Simulation summary

At the r2SCAN level, the W2N (fcc metal with ordered N in half of its octahedral holes)(001) / hcp Ru(0001) junction (from bottom to top, interface supercell of 5:15 surface cells, strain no more than 1.8%, close-packed rows 4° off those of the crystal before) (remark: this method missed its lab check; an idealized interface; it has moments that may be an artifact) shows a work of adhesion (W_adh) between the lower W₂N slab and the upper ruthenium slab of 4.10 J/m².
According to r2SCAN, the C40 NbSi2(0001) / 7 atomic planes of Ta-terminated rock-salt TaN(111) / C40 NbSi2(0001) junction (listed from the bottom up, matched at 3:7:3 surface cells, strained by up to 0.6%, each crystal's close-packed rows turned from the last one's by 17° then 17°) (remark: this method missed its lab check; an idealized interface; it has moments that may be an artifact) has a lower-interface work of adhesion, NbSi₂/TaN of 4.63 J/m².
At the r2SCAN level, the D022 Al3Ti(112) / 7 atomic planes of N-terminated rock-salt TiN(111) / D022 Al3Ti(112) junction (layers named in order from the bottom, domain matching 3:10:3 in surface cells, strain within 2.9%, close-packed rows offset in azimuth by 28° then 28° relative to the preceding layer, two leads crystallographically aligned) (remark: this method missed its lab check; an idealized interface; it has moments that may be an artifact; a lower structure may exist) shows a W_ad between TiN and the overlying Al₃Ti of 3.48 J/m².